DFT results

1. Ca-Rh-Zn compound CaRh6Zn5 in Immm: r2SCAN resistivity times mean free path along worst axis 11.8 ×10⁻¹⁶ Ω m²
2. Sc-Pd compound Sc3Pd4 in R-3: r2SCAN volume 17.4 Å³ per atom
3. CaMnIn4Se8 in R3m: r2SCAN+rVV10 field gradient Vzz (Ca) 0.84 ×10²¹ V/m², field gradient's asymmetry (Ca) 0.00, quadrupole coupling size (Ca) 0.830 MHz, highest NQR line (Ca) 0.178 MHz, field gradient Vzz (Mn) -0.08 ×10²¹ V/m², field gradient's asymmetry (Mn) 0.29
4. Mg-Zn compound MgZn3 in P63/mmc: r2SCAN quadrupole coupling size (Zn) 4.85 MHz, highest NQR line (Zn) 1.38 MHz